Calculated properties

monoclinic ScGaO3 (C2/m, no. 12) was studied in optB88-vdW (remark: doubtful: it includes the strain energy of another functional's geometry), where its E_f equals -2.9 eV per atom.
tetragonal Mn2In2Ca4O11 (P4/mmm, no. 123) was studied in PBEsol (remark: not the ground state), where its magnetization M equals 0.3 μB/atom.
SnGeO4 (Cmmm) (+1.5% shear strain between [010] and [001]) was studied in PBE0@PBE, where its calculated Eg^dir equals 3.071 eV.
trigonal Zn3HgS4 (P3m1, no. 156) was studied in PBEsol, where its calculated Eg^dir equals 0.846 eV.